Calculated properties

1. CuAg7 intermetallic (Fm-3m), (100)-plane biaxial strain: +1%: r2SCAN meta-GGA mean atomic volume 16.8 Å3/atom